DFT results

At the r2SCAN meta-GGA level, an In atom (neighbours O at 2.07, 2.08, 2.11, 2.12 and 2.22 Å; nearest metal Zn at 3.12 Å; 2.6 Å from the defect) at interstitial H (charge 0; as H on metal; nearest metals In at 2.3 Å, In at 2.5 Å, In at 2.6 Å, Ga at 2.7 Å and In at 2.8 Å) in InGaZnO₄ in a low-density amorphous state at 4.75 g/cm³ (remark: a learned potential made the glass; the structure isn't a minimum in HSE06; this method's Ga and In couplings were 30 to 70% too small in two measured radicals; the isotropic part lacks core polarization; this form is never the stable one in HSE06) shows an isotropic hyperfine constant A_iso of ¹¹⁵In of -109 MHz, an A_min(¹¹⁵In) (hyperfine principal value of smallest magnitude) of -106 MHz, a principal value of A(¹¹⁵In) with the second-largest magnitude of -108 MHz and a ¹¹⁵In HFCC (largest-magnitude principal component) of -113 MHz.
According to LAK on r2SCAN geometries, an In atom (neighbours O at 2.07, 2.07, 2.11, 2.16 and 2.23 Å; nearest metal In at 3.21 Å; 4.39 Å from the defect) at an O vacancy holding one H (charge 0; as H on metal; the missing O was bonded to 3 In and 1 Ga; nearest metals Ga at 1.6 Å, In at 2.3 Å, In at 2.5 Å, In at 3.6 Å and Ga at 3.8 Å) in amorphous oxide with a metal composition of In:Ga:Zn = 3:1:1 (remark: not checked against measurements; a learned potential made the glass; it may ionize in a larger cell; the isotropic part lacks core polarization; this form is never the stable one in HSE06) has an isotropic hyperfine constant A_iso of ¹¹⁵In of 117 MHz, an A_min(¹¹⁵In) (hyperfine principal value of smallest magnitude) of 115 MHz, a principal value of A(¹¹⁵In) with the second-largest magnitude of 116 MHz and a ¹¹⁵In HFCC (largest-magnitude principal component) of 121 MHz.
According to LAK on r2SCAN geometries, an In atom (neighbours O at 2.07, 2.10, 2.10, 2.29, 2.32 and 2.55 Å; nearest metal Ga at 3.18 Å; 4.02 Å from the defect) at an O vacancy (charge +1; the missing O was bonded to 3 Ga; nearest metals Ga at 1.8 Å, Ga at 2.0 Å, Ga at 2.5 Å, In at 3.4 Å and Ga at 3.9 Å) in amorphous indium gallium oxide with an atomic In:Ga ratio of 1:1 (remark: not checked against measurements; a learned potential made the glass; it may ionize in a larger cell; the isotropic part lacks core polarization; this form is never the stable one in HSE06) has an isotropic hyperfine constant A_iso of ¹¹⁵In of 140 MHz, an A_min(¹¹⁵In) (hyperfine principal value of smallest magnitude) of 135 MHz, a principal value of A(¹¹⁵In) with the second-largest magnitude of 135 MHz and a ¹¹⁵In HFCC (largest-magnitude principal component) of 150 MHz.